We ran HSE06 on Si substituting for B (site 3 of 5) in AlB5N6 (P3m1) (5% Si) and found that its computed largest spacing between adjacent energy levels near the Fermi level is 1.528 eV, its computed HOMO-LUMO gap is 1.159 eV, its M_tot per cell is 1 Bohr magnetons and its maximum spin magnetic moment on a single atom is 0.097 Bohr magnetons.
We ran HSE06 on a (100)-oriented surface of HfVGa (P4/nmm, no. 129) (thickness t = 5.5 Å) and found that its computed energy band gap is 0.00 eV.
When a (001)-oriented surface of Rb2AgPS4 (P-1, no. 2) (thickness t = 10.1 Å) is calculated with PBEsol, the electron affinity (EA) is 1.79 eV.
We ran r2SCAN+SOC on a (110)-oriented surface of ScHfRhCo (F-43m, no. 216) (thickness t = 4.5 Å) and found that its vacuum work function is 3.82 eV.
When Ga7NiSb8 (P-4m2, no. 115) (well-separated dopants) is calculated with r2SCAN, the shortest Ni···Ni pair distance d_min is 6.048 Å.
When I substituting for Se (site 1 of 2) in Cu3PS2Se2 (Pmn21) (1 in 8) is calculated with HSE06 (remark: doubtful: it includes the strain energy of another functional's geometry), the substitutional energy is 1.18 eV.
We ran HISS+SOC on a (010)-oriented surface of GaAlNSb (Cc, no. 9) (thickness t = 3.7 Å) and found that its computed energy band gap is 2.39 eV.
When neutral V_N in Ca2NCl (P6_3/mmc, no. 194) (32-site supercell, all Δμ = 0 relative to the elemental phases) is calculated with PBEsol, the ΔEf is 3.90 eV.
When the (11-20) surface of LiSrP (P63/mmc) (6.5 Å film) is calculated with GW (G0W0@r2SCAN), the computed smallest direct gap is 1.775 eV.
We ran AM05 on the (100) surface of LaPtAuSi2 (P4/nmm) (12.9 Å film) and found that its vacuum work function is 3.87 eV.
When a (010)-oriented surface of InGaPAs (Pmm2, no. 25) (thickness t = 18.3 Å) is calculated with HSE06, the avg. NN distance rNN is 2.471 Å, the z_max − z_min of the slab's atomic positions is 16.77 Å and the minimum nearest-neighbour distance is 2.344 Å.
When Ge_In in Ag3In (C2/m, no. 12) (sublattice concentration 1/8) is calculated with LDA (remark: doubtful: it includes the strain energy of another functional's geometry), the substitutional energy is 0.65 eV.